[HSE06] ZnNi₄O₈ (No. 166): theoretical band gap Eg = 1.6 eV
[HSE06 with spin-orbit coupling] Be₂GeSiAs₄ (No. 4): theoretical band gap Eg = 1.1 eV
[HSE06] CaH₂ (calcium hydride) (No. 136): theoretical band gap Eg = 4.1 eV
[HSE06] Ca3AsN (Pnma): theoretical band gap Eg = 1.7 eV
[an optimally tuned hybrid with spin-orbit coupling] AlTaO4 (P3121): theoretical band gap Eg = 8.4 eV
[HSE06] Zn₂Ni(BF₄)₂F₆ (No. 148): theoretical band gap Eg = 3.4 eV
[evGW0] cubic perovskite AgMgF₃ (No. 221): theoretical band gap Eg = 6.3 eV
[HSE06] HfZrPd₂Au₄ (No. 13): theoretical band gap Eg = 0.0 eV